Q: What does r²SCAN give for Ta6RuRh in No. 139?
A: The unscreened Drude plasma energy is 4.80 eV, the lowest principal unscreened plasma frequency is 3.87 eV, the ħω of the lowest plasmon is 22.34 eV, the localised surface plasmon Q factor (−ε_1/ε_2) for 633 nm light is 0.27, the solar absorptivity of the opaque material is 35 % and the luminous transmittance of a 10 nm thick film is 20 %.

Q: What does r2SCAN+U give for Sr2FePtO6 in P21/c?
A: The N_4d(E_F) of Sr in states/(eV·Sr atom) is 0.049, the N_3d(E_F) of Fe in states/(eV·Fe atom) is 0.042, the N_5d(E_F) of Pt in states/(eV·Pt atom) is 1.09 and the N_2p(E_F) of O in states/(eV·O atom) is 0.32.

Q: What does r²SCAN give for Sr2Pd2In in No. 15?
A: The average QTAIM atomic volume of Sr is 20.4 Å3, the average QTAIM atomic volume of Pd is 28.7 Å3 and the average QTAIM atomic volume of In is 30.2 Å3.

Task: estimate the r²SCAN result for Y3NiZn3Ge2 in No. 189.
Answer: optical reflectivity R at 450 nm 47 %, optical reflectivity R at 550 nm 54 %, optical reflectivity R at 633 nm 49 % and optical reflectivity R at 650 nm 49 %

Q: What does r²SCAN give for W4Rh5Cu in Pmmm?
A: The average QTAIM atomic volume of W is 13.8 Å3, the average QTAIM atomic volume of Rh is 15.2 Å3 and the average QTAIM atomic volume of Cu is 11.3 Å3.

Q: What does r²SCAN give for HfZrMoRh in No. 99?
A: The principal component of the electric field gradient at the rhodium site is -7.12 ×10²¹ V/m² and the η of the EFG at Rh is 0.00.

Task: estimate the r2SCAN+rVV10 result for Ba5GaBr5 in C2/m.
Answer: solar absorptivity of the opaque material 78 %, luminous transmittance of a 10 nm thick film 72 %, hyperbolic bandwidth 0.00 eV and avg. Im ε_inter for λ from 800 to 2500 nm 7.1

Q: What does r2SCAN+rVV10 give for Ra2Ca2Bi2S in No. 139?
A: The heat of formation is -1.5 eV per atom.

Q: What does r²SCAN give for Nb3ZnC2 in P63/mmc?
A: The DOS at the Fermi level is 0.37 per eV per atom.

Task: estimate the r²SCAN result for Rb2BiWO4(PO4) in No. 73.
Answer: hole effective mass along [100] 0.80 m0 and hole effective mass along the b axis 11 m0

Q: What does r²SCAN give for VMnCoGa in P-43m?
A: The modulus of elasticity in shear is 96.6 GPa, the Young's modulus E is 217 GPa, the negative ratio of transverse to axial strain is 0.12, the calculated density is 7.92 g/cm³, the hydrostatic bulk modulus is 96.4 GPa and the universal anisotropy factor A_U is 0.84.

Q: What does r2SCAN+rVV10 give for Ni2InTe3 in No. 164?
A: The bulk modulus B is 53 GPa.